compound	space group	case	method	result
PdPtGeSi	Pm	1 + 1 superlattice	DFT (PBE)	mean distance from Pt to its 10 nearest neighbours 2.731 Å; mean distance from Pd to its 10 nearest neighbours 2.734 Å
TiPt2NiSi4	Pm	-	DFT (PBE)	mean distance from Pt to its 10 nearest neighbours 2.670 Å
PtAu	Cmme	2 + 2 superlattice	DFT (PBEsol)	mean distance from Pt to its 10 nearest neighbours 2.767 Å